Computed values

Within DD-PBE0 on HSE06 geometries, the O_{C}–O_{i} complex in 4H-silicon carbide (4H polytype, charge +1, spin 1/2, on the hexagonal site of C, about Cs symmetry, nucleus: O with 3 Si at 1.75 to 1.80 Å, part of the defect, 2.75 Å from the atom with the most spin) (remark: this charge is never the stable one) is found to have a ¹⁷O hyperfine coupling (Axx + Ayy + Azz)/3 of -114 MHz, an A_dip(¹⁷O) (A∥ = A_iso + 2A_dip) of -6.53 MHz, an eQV_zz/h at the ¹⁷O nucleus of 6.83 MHz and a ∫(ρ↑ − ρ↓) dV over the atom's Voronoi cell of 0.085 electrons.
Within HSE06, Cl_{O} in monoclinic zirconium dioxide (charge 0, spin 1/2, on the O site with 3 Zr at a mean 2.09 Å, about C1 symmetry, nucleus: O with 4 Zr at 2.10 to 2.30 Å, 2.1 Å from the atom with the most spin) is found to have a ¹⁷O hyperfine coupling (Axx + Ayy + Azz)/3 of 1.59 MHz, an A_dip(¹⁷O) (A∥ = A_iso + 2A_dip) of -6.72 MHz, an eQV_zz/h at the ¹⁷O nucleus of -0.44 MHz, an electric field gradient asymmetry parameter of 0.34, a ∫(ρ↑ − ρ↓) dV over the atom's Voronoi cell of 0.071 electrons and a p-projected spin magnetization within the atom's PAW sphere of 0.015 electrons.
B_{Si} in low quartz (silica) (charge +1, spin 1, about C2 symmetry, nucleus: O with 1 B at 1.41 Å and 1 Si at 1.66 Å, 2.2 Å from the atom with the most spin, mean of 2 alike) was studied in r2SCAN on HSE06 geometries (remark: a lower, rearranged state exists; HSE06, which gave the structure, may spread the hole too far; in a test radical the isotropic part was over 25% off the all-electron value), where its ¹⁷O hyperfine coupling (Axx + Ayy + Azz)/3 equals -30.5 MHz and its A_dip(¹⁷O) (A∥ = A_iso + 2A_dip) equals -24.7 MHz.
Cr_{Ga} in monoclinic IGZO (P2/m) (Ga and Zn ordered in rows, charge +1, spin 1, about Cs symmetry, nucleus: O with 1 Cr at 1.75 Å and 2 Zn at 2.04 Å, 1.75 Å from the atom with the most spin) was studied in r2SCAN on HSE06 geometries (remark: in a test radical the isotropic part was over 25% off the all-electron value), where its ¹⁷O hyperfine coupling (Axx + Ayy + Azz)/3 equals 0.59 MHz and its A_dip(¹⁷O) (A∥ = A_iso + 2A_dip) equals -6.88 MHz.
B_{Si} in zircon-type hafnium silicate (charge +1, spin 1, about C2v symmetry, nucleus: O with 1 B at 1.41 Å and 2 Hf at 2.17 to 2.28 Å, 2.46 Å from the atom with the most spin, mean of 2 alike) was studied in r2SCAN on HSE06 geometries (remark: a lower, rearranged state exists; in a test radical the isotropic part was over 25% off the all-electron value), where its ¹⁷O hyperfine coupling (Axx + Ayy + Azz)/3 equals -8.31 MHz and its A_dip(¹⁷O) (A∥ = A_iso + 2A_dip) equals 6.05 MHz.
Within PBEsol on HSE06 geometries, the V_{Hf}–V_{O} complex in monoclinic hafnia (P21/c) (charge -3, spin 1/2, on the O site with 3 Hf at a mean 2.08 Å, about C1 symmetry, nucleus: O with 2 Hf at 1.93 Å, 3.74 Å from the atom with the most spin) is found to have a ¹⁷O hyperfine coupling (Axx + Ayy + Azz)/3 of -5.73 MHz, an A_dip(¹⁷O) (A∥ = A_iso + 2A_dip) of -1.11 MHz, an eQV_zz/h at the ¹⁷O nucleus of 1.38 MHz and a ∫(ρ↑ − ρ↓) dV over the atom's Voronoi cell of 0.025 electrons.
Vanadium incorporated on the zinc sublattice in wurtzite zinc oxide (charge +2, spin 1/2, about Cs symmetry, nucleus: O with 1 V at 1.81 Å and 3 Zn at 2.09 to 2.13 Å, 1.81 Å from the atom with the most spin, mean of 2 alike) was studied in HSE06, where its ¹⁷O hyperfine coupling (Axx + Ayy + Azz)/3 equals 2.79 MHz, its A_dip(¹⁷O) (A∥ = A_iso + 2A_dip) equals -6.13 MHz, its eQV_zz/h at the ¹⁷O nucleus equals 1.30 MHz, its electric field gradient asymmetry parameter equals 0.24, its ∫(ρ↑ − ρ↓) dV over the atom's Voronoi cell equals 0.010 electrons and its p-projected spin magnetization within the atom's PAW sphere equals -0.003 electrons.
Within PBEsol on HSE06 geometries, B on Si's site next to a vacancy of O in Si2N2O (Cmc21) (charge 0, spin 1/2, about C1 symmetry, nucleus: O with 2 Si at 1.62 Å, 4.21 Å from the atom with the most spin) is found to have a ¹⁷O hyperfine coupling (Axx + Ayy + Azz)/3 of -3.67 MHz, an A_dip(¹⁷O) (A∥ = A_iso + 2A_dip) of -0.84 MHz, an eQV_zz/h at the ¹⁷O nucleus of -5.05 MHz and a ∫(ρ↑ − ρ↓) dV over the atom's Voronoi cell of 0.006 electrons.
Within HSE06, the O_{i}–O_{i} complex in α-aluminum oxide (charge +2, spin 1, about C1 symmetry, nucleus: O with 1 O at 1.38 Å and 2 Al at 1.83 to 1.87 Å, 3.19 Å from the atom with the most spin) is found to have a ¹⁷O hyperfine coupling (Axx + Ayy + Azz)/3 of -1.47 MHz, an A_dip(¹⁷O) (A∥ = A_iso + 2A_dip) of -7.13 MHz, an eQV_zz/h at the ¹⁷O nucleus of -18.8 MHz, an electric field gradient asymmetry parameter of 0.41, a ∫(ρ↑ − ρ↓) dV over the atom's Voronoi cell of 0.050 electrons and a site-projected net spin of s character (PAW sphere) of 0.001 electrons.
The N_{O}–Si_{In} complex in bixbyite indium(III) oxide (charge +1, spin 1/2, on the In site with 6 O at a mean 2.19 Å, about C1 symmetry, nucleus: O with 1 Si at 1.68 Å and 2 In at 2.47 to 2.48 Å, 2.74 Å from the atom with the most spin) was studied in HSE06 (remark: this charge is never the stable one), where its ¹⁷O hyperfine coupling (Axx + Ayy + Azz)/3 equals -9.01 MHz, its A_dip(¹⁷O) (A∥ = A_iso + 2A_dip) equals -6.74 MHz, its eQV_zz/h at the ¹⁷O nucleus equals -4.67 MHz, its electric field gradient asymmetry parameter equals 0.34, its ∫(ρ↑ − ρ↓) dV over the atom's Voronoi cell equals 0.036 electrons and its site-projected net spin of s character (PAW sphere) equals 0.001 electrons.
Within PBEsol on HSE06 geometries, Cu on Hf's site in HfZrO4 (Pc) (polar orthorhombic phase, Hf and Zr in alternate (001) planes, charge +2, spin 3/2, about C1 symmetry, nucleus: O with 2 Hf at 2.09 to 2.14 Å, 1 O at 2.19 Å and 1 Zr at 2.19 Å, 5.66 Å from the atom with the most spin) (remark: a lower, rearranged state exists) is found to have a ¹⁷O hyperfine coupling (Axx + Ayy + Azz)/3 of -13.2 MHz, an A_dip(¹⁷O) (A∥ = A_iso + 2A_dip) of -18.9 MHz, an eQV_zz/h at the ¹⁷O nucleus of -4.83 MHz and a ∫(ρ↑ − ρ↓) dV over the atom's Voronoi cell of 0.361 electrons.
Within r2SCAN on HSE06 geometries, Fe on Ga's site in β-Ga2O3 (C2/m) (charge +1, spin 2, on the Ga site with 6 O at a mean 2.00 Å, about C1 symmetry, nucleus: O with 3 Ga at 1.86 to 2.04 Å and 1 Fe at 2.16 Å, 2.16 Å from the atom with the most spin) (remark: the ground state is unsure; in a test radical the isotropic part was over 25% off the all-electron value) is found to have a ¹⁷O hyperfine coupling (Axx + Ayy + Azz)/3 of -13.9 MHz and an A_dip(¹⁷O) (A∥ = A_iso + 2A_dip) of -4.21 MHz.
Within HSE06, B_{Mg} in B1 magnesium oxide (charge 0, spin 1/2, about C3v symmetry, nucleus: O with 6 Mg at 2.04 to 2.13 Å, 4.18 Å from the atom with the most spin, mean of 6 alike) is found to have a ¹⁷O hyperfine coupling (Axx + Ayy + Azz)/3 of -5.22 MHz, an A_dip(¹⁷O) (A∥ = A_iso + 2A_dip) of -0.33 MHz, an eQV_zz/h at the ¹⁷O nucleus of -0.23 MHz, an electric field gradient asymmetry parameter of 0.22, a ∫(ρ↑ − ρ↓) dV over the atom's Voronoi cell of 0.003 electrons and a site-projected net spin of s character (PAW sphere) of 0.001 electrons.
The O_{N}–V_{Al} complex in wurtzite aluminum nitride (P63mc) (charge 0, spin 1, about Cs symmetry, nucleus: O with 3 Al at 1.82 Å, part of the defect, 3.55 Å from the atom with the most spin) was studied in DD-PBE0 on HSE06 geometries, where its ¹⁷O hyperfine coupling (Axx + Ayy + Azz)/3 equals 1.30 MHz, its A_dip(¹⁷O) (A∥ = A_iso + 2A_dip) equals 0.12 MHz, its eQV_zz/h at the ¹⁷O nucleus equals 3.39 MHz and its ∫(ρ↑ − ρ↓) dV over the atom's Voronoi cell equals -0.001 electrons.
Within PBEsol on HSE06 geometries, Fe_{Ti} in anatase titanium dioxide (charge +2, spin 2, about Cs symmetry, nucleus: O with 1 Fe at 1.84 Å and 2 Ti at 1.98 Å, 1.84 Å from the atom with the most spin) (remark: a lower, rearranged state exists) is found to have a ¹⁷O hyperfine coupling (Axx + Ayy + Azz)/3 of -1.38 MHz, an A_dip(¹⁷O) (A∥ = A_iso + 2A_dip) of -4.81 MHz, an eQV_zz/h at the ¹⁷O nucleus of -3.55 MHz and a ∫(ρ↑ − ρ↓) dV over the atom's Voronoi cell of 0.082 electrons.
N_{O} in α-quartz germania (charge 0, spin 1/2, about C1 symmetry, nucleus: O with 2 Ge at 1.74 to 1.75 Å, 2.89 Å from the atom with the most spin) was studied in PBEsol on HSE06 geometries, where its ¹⁷O hyperfine coupling (Axx + Ayy + Azz)/3 equals -3.97 MHz, its A_dip(¹⁷O) (A∥ = A_iso + 2A_dip) equals -5.97 MHz, its eQV_zz/h at the ¹⁷O nucleus equals -7.18 MHz and its ∫(ρ↑ − ρ↓) dV over the atom's Voronoi cell equals 0.034 electrons.